## reaction Mo((CH3)3CN)2(N(CH3)2)2* → Mo((CH3)3CN)2(N(CH3)2)* + N(CH3)2* on Si-terminated hexagonal MoSi2(10-11)
harmonic transition-state theory on rev-vdW-DF2 results
remark: this method missed its lab check on barriers
log10(k_f/s⁻¹) at 200 °C: 12.2
log10(k_f/s⁻¹) at 300 °C: 12.4
log10(k_f/s⁻¹) at 400 °C: 12.5
log10 of the reverse reaction rate per site in s⁻¹ at unit coverages and 300 °C: -3.5
log10 of the reactive sticking probability at 300 °C: 0.0

## fluorinated β-phase Ga₂O₃(010) with 11.6 F per square nanometre, reaction GaI* + F* + HI(g) → GaI2* + HF(g) at a top Ga atom (originally bonded to 3 F and 2 O), 1.37 nm^2 surface supercell
RPBE//r2SCAN+rVV10 results
remark: not checked against measurements; a state may be metastable; the surface is metastable, as it has a lower form
ΔE_uptake of the ligand: 0.65 eV

## 3C-SiC, Nb at the C position, q = +3, Nb relaxed off-site to a vacancy–interstitial-like geometry, no electron–phonon scattering, defect density 1e20 cm⁻³
HSE06 (partly with r2SCAN force constants) + T-matrix and Boltzmann transport results
remark: the same calculation in r2SCAN missed its lab check on dopants that give free carriers; the defect's scattering is probably a little low; may not be converged in the phonon mesh
κ_lat(200 K): 212 W/(m·K)
κ_lat(400 K): 129 W/(m·K)
κ_lat(600 K): 97.5 W/(m·K)

## amorphous In-Ga oxide (In:Ga = 2:1), In atom (bonded to 6 O; 3.23 Å from the defect) at interstitial H (charge -1; as H on metal; nearest metals In at 1.9 Å, In at 1.9 Å, Ga at 2.5 Å, Ga at 2.6 Å and In at 3.2 Å)
r2SCAN results
remark: such values missed their lab check, which had only other elements; a learned potential made the glass; usually not the lowest form at this charge; includes a lasting rearrangement of the glass
¹¹⁵In C_Q: -159 MHz
EFG tensor asymmetry: 0.25

## the reaction Mo(NH)(OH)* + H* → Mo(NH)* + H2O* on Mo/N-terminated β-Mo2N(001)
harmonic transition-state theory on optB88-vdW//rev-vdW-DF2 results
remark: the same calculation in rev-vdW-DF2 missed its lab check on barriers; the program warned about an electronic state; probably too high; only an estimate, as no saddle converged
log10 of the reverse reaction rate per site in s⁻¹ at unit coverages and 300 °C: 8.1

## non-crystalline In–Ga–Zn oxide with [In]:[Ga]:[Zn] = 4:2:3, Ga atom (bonded to 4 O at 1.80 to 1.86 Å), pristine, quenched model 5
LAK on r2SCAN geometries results
remark: such values missed their lab check; a learned potential made the glass
⁷¹Ga C_Q: 10.0 MHz

## vacancy-compensated Na-doped wurtzite Zn₀.₆₇Mg₀.₃₃O (Na on 4.17% of cation sites, vacancies on 2.08% of O sites), no applied stress, one SQS realization with cell contents Zn₃₀Mg₁₆Na₂O₄₇
HSE06 results
remark: this method missed its lab check
calculated energy gap (counting any defect levels): 3.13 eV

## polar orthorhombic (Pca21) ZrO₂ with Bi on 12.5% of the cation sites and compensating vacancies on 3.12% of the O sites, no applied stress, one SQS realization with cell contents Zr₂₈Bi₄O₆₂
r2SCAN+rVV10 results
Born effective charge Z* of Bi (average): 4.58 e
Born effective charge Z* of Zr (average): 5.40 e
Born effective charge Z* of O (average): -2.73 e